Calculated properties

Calculations on Mg6InBi5 [No. 2] with DFT (r2SCAN) yield an electronic DOS in a window of about ±0.4 eV centered on the Fermi energy of 0.342 states/eV per atom.
With hybrid DFT (HSE06), we obtain for a Zn-on-Au substitution (site 3 of 4) in Au4Ga3Sb3 [No. 156] (sublattice concentration 1/12) an electronic DOS in a window of about ±0.4 eV centered on the Fermi energy of 0.307 states/eV per atom.
With AM05, we obtain for Sc6Pb2S [No. 164] an electronic DOS in a window of about ±0.4 eV centered on the Fermi energy of 1.175 states/eV per atom.
With DFT (r2SCAN), we obtain for a neutral Ir interstitial in Ir2Cu3Al5 [C2/m] (30-atom cell) an electronic DOS in a window of about ±0.4 eV centered on the Fermi energy of 0.308 states/eV per atom.
With DFT (PBEsol), we obtain for cubic ScN an electronic DOS in a window of about ±0.4 eV centered on the Fermi energy of 0.040 states/eV per atom.
With DFT (PBEsol), we obtain for a neutral vacancy on the Cu sublattice (next to 5 Co and 7 Cu) in RuCo6Cu5 [No. 6] (cell size N_atoms = 48) an electronic DOS in a window of about ±0.4 eV centered on the Fermi energy of 1.020 states/eV per atom, a spin polarization P close to the Fermi level of -47.10 %, a cell spin magnetic moment of 39.08 μ_B and a maximum atom-resolved spin moment of 1.704 μ_B.
With hybrid DFT (HSE06), we obtain for a neutral Ge vacancy (site 7 of 9) in Sn5Ge9Si2 [Cm] (48-atom cell) an electronic DOS in a window of about ±0.4 eV centered on the Fermi energy of 0.124 states/eV per atom.
With DFT (r2SCAN), we obtain for a neutral Ta vacancy (next to 7 Al, 5 Ni and 2 Ta) in Ta2NbNi3Al6 [Cm] (36-atom cell) an electronic DOS in a window of about ±0.4 eV centered on the Fermi energy of 0.600 states/eV per atom.